Simulation summary

r2SCAN predicts that Ru substituting for Ta (site 2 of 2) in Bi4Ta2O11 (P-1) (1 in 4) has a computed largest spacing between adjacent energy levels near the Fermi level of 1.055 eV and a computed highest occupied to lowest unoccupied eigenvalue gap of 1.055 eV.
PBEsol gives a (001) slab of CuBiO3 (~13 Å thick, indexed on the ordered crystal's axes, outermost Bi replaced by As) a mean nearest-neighbour distance of 1.873 Å, a separation of the outermost nuclei along the surface normal of 11.10 Å and a first-neighbor distance from a substitutional site to the film's host atoms of 1.810 Å.